compound  theory  remark  result
corundum-structured Ga2O3 (11−20)–Rh (111) interface  r²SCAN+rVV10  this method failed a lab check: a work of adhesion's change between two substrates  work of separation 1.71 J m⁻²; work of adhesion (lesser of the work of separation and twice the metal surface energy) 1.71 J m⁻²; contact angle (CA) 111 deg
NbCr2 on InGaP2(110)  r²SCAN with HSE06 band edges  this method failed its lab check  φ_Bn 0.90 eV; φ_Bp 0.84 eV